DFT results

When BiSrBa [P4/nmm] is calculated with HSE06 hybrid DFT, the calculated minimum direct band gap is 0.59 eV. When Fe$_{2}$Tl$_{3}$S$_{4}$ [Pnma] is calculated with HSE06 hybrid DFT, the calculated minimum direct band gap is 2.11 eV and the calculated band gap with SOC is 1.89 eV. When ScCs$_{3}$Cl$_{6}$ [C2/c] is calculated with HSE06 hybrid DFT, the calculated minimum direct band gap is 5.63 eV and the calculated band gap with SOC is 5.62 eV. When CdLa$_{2}$Cl$_{8}$ [C2/m] is calculated with HSE06 hybrid DFT, the calculated minimum direct band gap is 5.31 eV and the calculated band gap with SOC is 5.14 eV. When calcium bichromate [P2$_{1}$] is calculated with HSE06 hybrid DFT, the calculated minimum direct band gap is 3.74 eV and the calculated band gap with SOC is 3.71 eV. We ran HSE06 hybrid DFT on PtCoLa$_{2}$O$_{6}$ [P2$_{1}$/c] and found that its calculated minimum direct band gap is 3.31 eV and its calculated band gap with SOC is 3.24 eV. When CuTl$_{2}$CsCl$_{5}$ [I4/mcm] is calculated with HSE06 hybrid DFT, the calculated minimum direct band gap is 1.03 eV. When K$_{8}$Sb$_{2}$Po [Immm] is calculated with HSE06 hybrid DFT, the calculated minimum direct band gap is 1.03 eV, the calculated band gap with SOC is 0.89 eV and the calculated smallest direct gap including spin–orbit coupling (SOC) is 0.93 eV. We ran HSE06 hybrid DFT on alpha-KMo$_{2}$O$_{13}$P$_{3}$ and found that its calculated minimum direct band gap is 3.31 eV. We ran r2SCAN meta-GGA on Cs2Sr(CO3)2 [R-3m] and found that its calculated minimum direct band gap is 5.02 eV. When LuNbO4 [C2/m] is calculated with r2SCAN meta-GGA, the calculated minimum direct band gap is 4.04 eV. We ran r²SCAN+U on NpZr2F11 [Ibam] and found that its calculated minimum direct band gap is 2.30 eV and its calculated band gap with SOC is 1.88 eV.